First-principles data

formula & symmetry & case & theory & density of states within about 0.4 eV of the Fermi level [states/eV per atom] \\
\hline
Ag3SiTe4 & Pmn2_1 & - & rMS-RPBEl & 0.479 \\
HfNi2Si2 & I4/mmm & Ni-site Ga (Ga(Ni)), 1 out of 10 & r2SCAN & 0.411 \\